First-principles data

Task: estimate the r²SCAN+rVV10 result for cubic bismuth platinum selenide BiPtSe (100) (space group P2₁3, No. 198).
Answer: surface formation energy 0.66 J/m²

Q: What does DFT-r2SCAN give for the (110) surface of Sr2La (space group P4/nmm)?
A: The surface formation energy is 0.43 J/m².

Task: estimate the r²SCAN+rVV10 result for the (130) surface of PdO2 (space group Pnma).
Answer: surface formation energy 1.42 J/m²

Task: estimate the r²SCAN+rVV10 result for hexagonal gallium subsulfide (10-12) (space group P6₃/mmc, No. 194).
Answer: surface formation energy 0.30 J/m²

Task: estimate the r²SCAN+rVV10 result for cubic mercury telluride HgTe₃ (100) (space group Im-3m, No. 229).
Answer: surface formation energy 0.38 J/m²

Task: estimate the r²SCAN+rVV10 result for the (11-20) surface of TlHg3Cd3SnSb3Se12 (space group R3) (remark: may be polar).
Answer: surface formation energy 0.52 J/m²

Task: estimate the DFT-r2SCAN result for the (11-20) surface of wurtzite ZnTe (space group P63mc).
Answer: surface formation energy 0.27 J/m²
In the lab, ZnTe (F-43m) shows a surface energy of 0.56 J/m² ((110) face, fracture energy, fracture experiments).

Q: What does DFT-r2SCAN give for tetragonal ordered ZnSn₀.₅Si₀.₅Sb₂ (110) (space group I-4, No. 82)?
A: The surface formation energy is 0.74 J/m².

Task: estimate the DFT-r2SCAN result for the (001) surface of CsRbLuGaO4 (space group Pca21).
Answer: surface formation energy 0.92 J/m²

Task: estimate the DFT-r2SCAN result for the (001) surface of stannite Cu2CdSiTe4 (space group I-42m).
Answer: surface formation energy 0.31 J/m²

Task: estimate the DFT-r2SCAN result for orthorhombic scandium vanadium cobalt boride ScVCoB₆ (231) (space group Pbam, No. 55) (spin-unpolarized).
Answer: surface formation energy 2.42 J/m²

Task: estimate the DFT-r2SCAN result for tetragonal rubidium potassium oxide Rb₂K₄O (105) (space group I4/mmm, No. 139) (remark: perhaps lowered by a distortion).
Answer: surface formation energy 0.13 J/m²